Computed values

| formula | case | method | remark | result |
|---|---|---|---|---|
| low-density amorphous InGaZnO4 (4.75 g/cm³) with an O vacancy | model 5 (168 atoms/cell), Fermi level at EC, reservoir ½O2 | DFT-r2SCAN | a learned potential made the glass; not checked against measurements; corrected for the glass's own relaxation | formation plus migration energy for long-range diffusion, from the lowest-energy site, charge state +2 4.13 eV |
| monoclinic HfO2 | interstitial manganese atom, in the most stable geometry along its diffusion pathway | DFT-HSE06 | a rival form or path lies close; the supercell may bias an open shell's anisotropy; not checked against measurements | min eig(Pij), elastic dipole tensor, q = +3, EF − E_VBM = 0 (positive for expansion) 1.7 eV; elastic dipole P_mid (intermediate eigenvalue, positive for outward expansion of the crystal), charge +3, EF = VBM 14.1 eV; largest principal value of the elastic dipole tensor in charge state +3 with the Fermi level at the VBM (positive for lattice expansion) 20.6 eV |
| (101)-oriented α-cristobalite SiO2 with a single-silanol surface concentration of 4.9 × 10¹⁴ cm⁻² | C atom (in C12H34HfN4; bonded to 3 H and N; C-N 1.48 Å; one of 3 alike) of reacted Hf(NEtMe)4 (turned into C12H34HfN4 (with H2 from the slab, on O)), areal coverage of 0.61 per square nanometer | HSE06 ΔSCF on r2SCAN+rVV10 geometries | not checked against measurements; other products may be lower | C 1s core-electron binding energy (CEBE) relative to that of C with 3 H and one N as bonded neighbors in the free TEMAH molecule 0.70 eV |
| Ge | interstitial oxygen atom | DFT-HSE06 | a further charge may be stable; a lower state may be missing; this method missed its lab check | single stable charge state of the dopant 0.00 e |